Compound & Space group & Theory & Result \\
\hline
O6 Sr3 Te1 & P2$_1$/c, monoclinic & r2SCAN & mass density 5.42 g/cm3; energy relative to the most stable decomposition products 6 meV/atom; E$_{coh}$ 5.02 eV/atom \\
As1 La5 Se4 & I4/mmm, tetragonal & r²SCAN+rVV10 & formation enthalpy -2.21 eV/atom \\